DFT results

Q: What does MS-PBEl give for LiScSi2O6 clinopyroxene(001) [C2/c, monoclinic] (10.1 Å thick)?
A: The CBM depth below vacuum is 2.5 eV.

Q: What does HSE06 give for an isolated sheet of ordered W0.5Mo0.5S2?
A: The CBM depth below vacuum is 3.9 eV.

Q: What does HSE06 give for Sr2ScBiO6(010) [P2_1/c, monoclinic] (8.7 Å thick)?
A: The CBM depth below vacuum is 4.2 eV.

Q: What does r2SCAN+D3(BJ) give for a sheet of Al2Si2P3Br3 [P31m] (3 layers) (remark: doubtful)?
A: The CBM depth below vacuum is 4.1 eV.

Task: estimate the r2SCAN+D3(BJ) result for the (001) surface of Ag2SeO4 [Fddd] (12.5 Å film).
Answer: CBM depth below vacuum 5.4 eV

Q: What does LDA give for the (100) surface of Cd6SSe4Te [C2] (19.4 Å film)?
A: The CBM depth below vacuum is 4.9 eV.

Task: estimate the PBEsol result for an isolated sheet of Pt3S2TeSe3 (remark: doubtful).
Answer: CBM depth below vacuum 4.6 eV

Task: estimate the HSE06 result for the (11-20) surface of Sr2Au2PAs [P-6m2] (8.8 Å film).
Answer: CBM depth below vacuum 2.9 eV

Q: What does HSE06 give for ordered Ca2NBr0.5I0.5(11-20) [R-3m, rhombohedral] (5.6 Å thick)?
A: The CBM depth below vacuum is 2.2 eV.

Q: What does r2SCAN give for Rb2NiBr5(100) [I4mm, tetragonal] (11.1 Å thick)?
A: The CBM depth below vacuum is 5.8 eV.

Task: estimate the PBEsol result for a (010) slab of scandium sesquiselenide (Sc2Se3) [Fddd, orthorhombic] (5.4 Å thick).
Answer: CBM depth below vacuum 4.3 eV

Q: What does HSE06 give for Fr2PdBr6(111) [Fm-3m, cubic] (6.2 Å thick)?
A: The CBM depth below vacuum is 4.6 eV.

Task: estimate the PBEsol result for the (001) surface of monoclinic Y2O3 [C2/m] (22.5 Å film).
Answer: CBM depth below vacuum 1.5 eV
In the lab, Y2O3 (Ia-3) shows an electron affinity of 1.84 eV.

Task: estimate the BEEF-vdW result for Ba2MgP2(100) [Cmc2_1, orthorhombic] (8.9 Å thick).
Answer: CBM depth below vacuum 2.9 eV

Q: What does PBEsol give for a slab cut parallel to the (001) plane of RbNaMgO2 (roughly 9 angstroms thick, using the ordered phase's crystallographic axes, outermost rubidium atoms replaced by thallium)?
A: The CBM depth below vacuum is 2.0 eV.

Task: estimate the LDA result for ordered Hg0.5Zn0.5S(010) [Pna2_1, orthorhombic] (7.9 Å thick).
Answer: CBM depth below vacuum 4.7 eV

Q: What does HSE06 give for RuSeTe(001) [P2_13, cubic] (6.2 Å thick)?
A: The CBM depth below vacuum is 3.8 eV.

Q: What does HISS give for LaTaN2O(010) [Pmc2_1, orthorhombic] (11.3 Å thick)?
A: The CBM depth below vacuum is 3.0 eV.

Q: What does r2SCAN+D3(BJ) give for a (010) slab of copper metagermanate (CuGeO3) [P2_1/c, monoclinic] (10.1 Å thick)?
A: The CBM depth below vacuum is 5.9 eV.

Q: What does HSE06 give for the (001) surface of VNbO4 [P2/c] (5.0 Å film)?
A: The CBM depth below vacuum is 3.9 eV.

Task: estimate the HSE06 result for Cs2HgClBr3(100) [Immm, orthorhombic] (5.4 Å thick).
Answer: CBM depth below vacuum 3.3 eV

Q: What does PBEsol give for CuMnBiSe3(010) [P2_1/m, monoclinic] (3.9 Å thick) (remark: not the ground state)?
A: The CBM depth below vacuum is 4.6 eV.

Q: What does BEEF-vdW give for Ga3N2P(100) [Imm2, orthorhombic] (8.5 Å thick)?
A: The CBM depth below vacuum is 4.3 eV.

Task: estimate the HSE06 result for a (001) slab of calcium dioxide (CaO2) [Immm, orthorhombic] (9.1 Å thick).
Answer: CBM depth below vacuum 0.8 eV